Crystal; Symmetry; Theory; Net magnetic moment [μB per atom]
BaNi2Cl6; P2_1/c, monoclinic; r2SCAN+U; 0.00